First-principles data

1. SiF-covered Ni/Si-terminated NiSi(111), 1.16 nm² cell: optB88-vdW//rev-vdW-DF2 (remark: not checked against measurements; at best metastable in rev-vdW-DF2; lies above a mixture of thinner and denser layers in rev-vdW-DF2) mean formation energy per adsorbate at 12.1 per nm², referenced to HF(g), SiH4(g) and H2(g) -1.19 eV
2. an adlayer of SiCl on Si-terminated C54-TiSi2(111), 1.36 nm² cell: RPBE//rev-vdW-DF2 (remark: not checked against measurements; the surface itself rearranges; at best metastable in rev-vdW-DF2) mean formation energy per adsorbate at 5.9 per nm², referenced to SiH4(g), HCl(g) and H2(g) -0.67 eV, mean formation energy per adsorbate at 11.0 per nm², referenced to SiH4(g), HCl(g) and H2(g) -0.09 eV